{"formula": "RbInTe2", "sg": "I4/mcm", "xc": "r2SCAN+rVV10", "E_f [eV atom⁻¹]": -0.90}
{"formula": "Li2Cd3GeTe4S2", "sg": "P1", "xc": "DFT-r2SCAN", "E_f [eV atom⁻¹]": -0.69}
{"formula": "SmSbS3", "sg": "Pnma, No. 62", "xc": "HSE06+D3", "E_f [eV atom⁻¹]": -1.31}
{"formula": "monoclinic MnSb2S4", "xc": "r2SCAN+rVV10", "E_f [eV atom⁻¹]": -0.54}
{"formula": "Ba4In8Ge15", "sg": "R3", "xc": "r2SCAN+rVV10", "E_f [eV atom⁻¹]": -0.35}
{"formula": "SrThV2O8", "sg": "P21/c, No. 14", "xc": "r2SCAN+U", "E_f [eV atom⁻¹]": -3.15}
{"formula": "Sc3VO6", "sg": "R-3", "xc": "r2SCAN+U", "E_f [eV atom⁻¹]": -3.59}
{"formula": "HfTa2Nb4", "sg": "I4/mmm, No. 139", "xc": "DFT-r2SCAN", "E_f [eV atom⁻¹]": 0.04}
{"formula": "Co3BeSi4", "sg": "R-3m, No. 166", "xc": "DFT-r2SCAN", "E_f [eV atom⁻¹]": -0.39}
{"formula": "Rb2BaHf4Ge3O16", "sg": "Cm, No. 8", "xc": "r2SCANh", "E_f [eV atom⁻¹]": -2.85}
{"formula": "LiCdGa", "sg": "Pnma", "xc": "DFT-r2SCAN", "E_f [eV atom⁻¹]": -0.19}
{"formula": "CsCuAuVTe4", "sg": "Pna21", "xc": "r2SCAN+rVV10", "E_f [eV atom⁻¹]": -0.50}
{"formula": "NaAgAl2O4", "sg": "P21", "xc": "r2SCAN+rVV10", "E_f [eV atom⁻¹]": -2.48}
{"formula": "NaCa2C6S2", "sg": "P21/m, No. 11", "xc": "DFT-r2SCAN", "E_f [eV atom⁻¹]": -0.88}
{"formula": "cubic CdMn7O12", "xc": "r2SCAN+U", "E_f [eV atom⁻¹]": -1.91}
{"formula": "LuAgMg4S6", "sg": "Fddd", "xc": "DFT-r2SCAN", "E_f [eV atom⁻¹]": -1.59}
{"formula": "MgBe2S3", "sg": "Cmc21, No. 36", "xc": "HSEsol", "E_f [eV atom⁻¹]": -1.31}
{"formula": "BeF2", "sg": "Cmc21, No. 36", "xc": "r2SCAN+rVV10", "E_f [eV atom⁻¹]": -3.48, "observed": "BeF2 (quartz type, P3121): formation enthalpy -1026.8 kJ/mol (298 K)"}
{"formula": "La4Sc3AlO12", "sg": "P-1, No. 2", "xc": "DFT-r2SCAN", "E_f [eV atom⁻¹]": -3.76}
{"formula": "Na4LiAgAl2F12", "sg": "R3", "xc": "DFT-r2SCAN", "E_f [eV atom⁻¹]": -3.21}
{"formula": "ZnAlAsSe", "sg": "Pmn21, No. 31", "xc": "r2SCAN+rVV10", "E_f [eV atom⁻¹]": -0.72}
{"formula": "Ba4GaAl5MoO16", "sg": "I-4m2", "xc": "DFT-PBEsol", "E_f [eV atom⁻¹]": -2.86}
{"formula": "YSiF", "sg": "Cmcm, No. 63", "xc": "vdW-DF-cx", "E_f [eV atom⁻¹]": -2.23}
{"formula": "Ba3MgTe2S3", "sg": "P63/m, No. 176", "xc": "r2SCAN+rVV10", "E_f [eV atom⁻¹]": -1.83}